{"compound": "reaction SiH3Cl* → SiH3* + Cl* on Ni-terminated δ-Ni2Si(100) (axes b < a < c) precovered with 5.7 Cl per nm²", "system": "lateral cell area: 1.05 nm²", "method": "rev-vdW-DF2", "remark": "this method missed its lab check on clean surfaces' barriers; the barrier may be too high, as the path starts above the reactants' lowest state", "Ea,rev (from separately adsorbed products) [eV]": 0.44, "transition-state energy referenced to the vapor-phase reactant [eV]": -1.06, "change in transition-state energy from the clean surface, with both energies relative to the gas [eV]": 0.18}
{"compound": "Y/Cl co-substituted tetragonal ZrO₂ of space group P42/nmc, with Y on 6.25% of cation sites and Cl on 3.12% of anion sites", "system": "σ = 0, single SQS configuration, Zr₃₀Y₂O₆₂Cl₂", "method": "r2SCAN", "remark": "the same calculation in r2SCAN+rVV10 missed its lab check; the tetragonal cell is distorted, and is tetragonal only on average; linear only in small fields", "εr^S (static, mean)": 43.5, "ε_min^S (static, smallest principal value)": 19.4, "middle principal static relative permittivity at fixed strain": 43.2, "ε_max^S (static, largest principal value)": 67.9}
{"compound": "a-In–Ga–Zn–O with cation ratio In:Ga:Zn = 1:2:1", "system": "O atom (bonded to 3 In and 1 Ga; to 2 In and 1 Ga without the defect; 3.14 Å from the defect) at an O vacancy holding one H (charge +1; as H on metal; the missing O was bonded to 2 In, 1 Ga and 1 Zn; nearest metals Zn at 2.0 Å, In at 2.2 Å, In at 2.3 Å, Ga at 2.5 Å and In at 3.3 Å)", "method": "r2SCAN", "remark": "such values missed their lab check; a learned potential made the glass; the sign means little, as η is near 1", "¹⁷O quadrupolar coupling constant C_Q [MHz]": -2.44, "quadrupole asymmetry parameter η": 0.96}
{"compound": "an O vacancy with 2 N in place of 2 O beside it near the interface of amorphous SiO2 on amorphous InGaZnO4 (model 2)", "system": "3.2 Å into the amorphous InGaZnO4 from interface 1", "method": "HSE06", "remark": "one site in one model; the glass itself may hold the carrier; involves a charge at which two N have bonded as N2 or its anion; the defect moves or rebonds away from this site; a nearby site is lower; a lower state of another sort isn't counted; includes a wider rearrangement of the stack; an unsure charge correction; this method missed its lab check", "(+6/0) charge transition level above the a-InGaZnO₄ VBM [eV]": 2.60}
{"compound": "oxidation of GeH₂(OH)–SnH₃ (GeSn model cluster) at the Ge–Sn bond by CH3COOOH(aq)", "system": "one-step oxidation, [etchant] = 1 M, 3 extra explicit H2O", "method": "ωB97M-V/SMD//B3LYP-D4", "remark": "this method missed its lab check", "electronic energy of the transition state relative to the separated reactants (Ge-O forms, Sn-O forms, Ge-Sn breaks, O-O breaks and H transfer) [kJ/mol]": 73.9}
{"compound": "TiSi", "space_group": "Pnma", "system": "P migration by the interstitial mechanism, at the highest saddle for diffusion in three dimensions, P next to 3 Si and 3 Ti, host Ti displaced off the lattice sites", "method": "r2SCAN", "net Bader charge of phosphorus [e]": -1.67, "Bader atomic volume of phosphorus [Å^3]": 18.0}
{"compound": "bare InAs(110)", "system": "surface As atom (bonded to 3 In, and to Si of the adsorbate; 0.3 Å below the adsorbate-free surface's top heavy atom) beside the adsorbed product of the step SiMe3(NMe2) → SiMe3* + NMe2*, coverage 0.64 per nm²", "method": "r2SCAN ΔSCF on r2SCAN+rVV10 geometries", "remark": "its lab check passed, but had no case like this; the product may have lower forms", "As 3d5/2 core-level shift with respect to the substrate line [eV]": 0.20, "initial-state contribution to the As 3d5/2 core-level shift relative to the substrate peak [eV]": -0.06, "final-state term of ΔEB(As 3d5/2) relative to the substrate peak [eV]": 0.26}
{"compound": "TaF5 adsorbed on Al-terminated Al3Ta(110) precovered with 15.1 F per nm²", "system": "1.4 nm² cell", "method": "optB88-vdW//rev-vdW-DF2", "remark": "the same calculation in rev-vdW-DF2 missed its lab check on clean surfaces; the surface itself rearranges; the layer rearranges into a lower form than its reference; an adsorbed state may be short-lived; the layer has a lower arrangement that the search missed; the search may have missed a lower arrangement of the layer; may include a further rebuilding of the surface; it binds differently on the clean surface", "ΔE_ads relative to the clean surface (positive = weaker adsorption) [eV]": 1.91}
{"compound": "amorphous Ga-Zn oxide (Ga:Zn = 2:1)", "system": "O atom (bonded to 3 Ga; 3.58 Å from the defect) at interstitial H (charge +1; as a hydroxyl; nearest metals Ga at 2.4 Å, Zn at 2.5 Å, Zn at 2.6 Å, Ga at 2.8 Å and Ga at 3.1 Å)", "method": "r2SCAN", "remark": "not checked against measurements; a learned potential made the glass; without the cell's charged background, about 0.2 eV higher per unit of positive charge; with the core hole its sign may differ", "initial-state O 1s core-level binding energy shift relative to the O average in the defect-free film [eV]": 0.37, "initial-state ΔBE(O 1s) vs. the same atom without the defect [eV]": 0.26}
{"compound": "amorphous HfO₂ surface with F at an areal density of 6.7 atoms/nm²", "system": "C atom (bonded to H and 3 F) of intact adsorbed CHF3, areal coverage of 0.84 per square nanometer", "method": "r2SCAN ΔSCF on r2SCAN+rVV10 geometries", "remark": "not checked against measurements; one small patch, and a learned potential made the glass; the surface is metastable, as it has a lower form", "ΔEB^IS(C 1s) with respect to C bound to H and 3 F in gaseous CHF₃ [eV]": 1.03}
{"compound": "Ta interstitial in a-W₃₆Si₁₄N₅₀", "system": "optimized from starting points in the largest free-volume pockets, avg. over sites", "method": "PBEsol on r2SCAN geometries", "remark": "not checked against measurements; a learned potential made the glass; the glass settled further at some sites", "formation energy in the Ta-rich limit (bulk Ta reference) [eV]": -1.61}
{"compound": "bare Co(0001)", "system": "F atom (in CF; bonded to C) of reacted CF2 (split into CF (on Co) and F (on Co)), coverage 1.19 per nm²", "method": "RPBE ΔSCF on r2SCAN+rVV10 geometries", "remark": "its lab check passed, but had no case like this; other products may be lower", "BE(F 1s) relative to the Fermi edge with single-line experimental calibration [eV]": 685.95}